Simulation summary

Calculations on the (112) surface of CaNiGa4 (space group Cmcm) with r2SCAN meta-GGA yield an adsorption energy of intact H2 (r²SCAN) of -0.40 eV.

Calculations on the (310) surface of Ti4TaN4 (space group I4/m) with r2SCAN meta-GGA yield an adsorption energy of intact H2 (r²SCAN) of -0.43 eV.

With r2SCAN meta-GGA, we obtain for the monoclinic Bi2WO10Te2 (100) surface (space group No. 15) an adsorption energy of intact H2 (r²SCAN) of -0.06 eV.

With r2SCAN meta-GGA, we obtain for the orthorhombic V11Ge8 (100) surface (space group No. 62) an adsorption energy of intact H2 (r²SCAN) of -0.51 eV.

With r2SCAN meta-GGA, we obtain for the tetragonal SnLaO (102) surface (space group No. 129) an adsorption energy of intact H2 (r²SCAN) of -0.09 eV.

Calculations on the monoclinic Ag2TeS3 (010) surface (space group No. 9) with r2SCAN meta-GGA yield an adsorption energy of intact H2 (r²SCAN) of -0.06 eV.

With r2SCAN meta-GGA, we obtain for the tetragonal SnHgCuAgTe4 (100) surface (space group No. 82) an adsorption energy of intact H2 (r²SCAN) of -0.06 eV.

With r2SCAN meta-GGA, we obtain for the tetragonal GaInAg2Te4 (110) surface (space group No. 82) an adsorption energy of intact H2 (r²SCAN) of -0.06 eV.

With r2SCAN meta-GGA, we obtain for the orthorhombic Al2MgSiN4 (110) surface (space group No. 31) an adsorption energy of intact H2 (r²SCAN) of -0.17 eV.

Calculations on the orthorhombic GaSrAs (101) surface (space group No. 62) with r2SCAN meta-GGA yield an adsorption energy of intact H2 (r²SCAN) of -0.09 eV.

Calculations on the (10-14) surface of YZrN2 (space group R-3m) with r2SCAN meta-GGA yield an adsorption energy of intact H2 (r²SCAN) of -0.11 eV.

With r2SCAN meta-GGA, we obtain for the hexagonal TaGe2 (11-21) surface (space group No. 180) an adsorption energy of intact H2 (r²SCAN) of -0.56 eV.

With r2SCAN meta-GGA, we obtain for the monoclinic InCdAgSe3 (010) surface (space group No. 8) an adsorption energy of intact H2 (r²SCAN) of -0.06 eV.

Calculations on the orthorhombic Ga9Ni2Y3 (001) surface (space group No. 71) with r2SCAN meta-GGA yield an adsorption energy of intact H2 (r²SCAN) of -0.21 eV.

Calculations on the tetragonal Bi4ZnPu2 (001) surface (space group No. 115) with r2SCAN meta-GGA yield an adsorption energy of intact H2 (r²SCAN) of -0.19 eV.

Calculations on the hexagonal Mg16Sr3 (10-11) surface (space group No. 194) with r2SCAN meta-GGA yield an adsorption energy of intact H2 (r²SCAN) of -0.07 eV.

With r2SCAN meta-GGA, we obtain for the tetragonal TaCrO4 (100) surface (space group No. 109) an adsorption energy of intact H2 (r²SCAN) of -0.35 eV.

Calculations on the (010) surface of Zn3Se2S (space group Cc) with r2SCAN meta-GGA yield an adsorption energy of intact H2 (r²SCAN) of -0.06 eV.

With r2SCAN meta-GGA, we obtain for the orthorhombic NiYSi3 (131) surface (space group No. 65) an adsorption energy of intact H2 (r²SCAN) of -0.46 eV.

With r2SCAN meta-GGA, we obtain for the cubic GaIn3O6 (111) surface (space group No. 206) an adsorption energy of intact H2 (r²SCAN) of -0.09 eV.

Calculations on the orthorhombic IrCuO4 (010) surface (space group No. 65) with r2SCAN meta-GGA yield an adsorption energy of intact H2 (r²SCAN) of -0.07 eV.

Calculations on the (110) surface of FeTaO4 (space group I41md) with r2SCAN meta-GGA yield an adsorption energy of intact H2 (r²SCAN) of -0.20 eV.

With r2SCAN meta-GGA, we obtain for the rhombohedral AlLaO3 (01-12) surface an adsorption energy of intact H2 (r²SCAN) of -0.16 eV.

Calculations on the orthorhombic Ti3CSb (130) surface (space group No. 63) with r2SCAN meta-GGA yield an adsorption energy of intact H2 (r²SCAN) of -0.39 eV.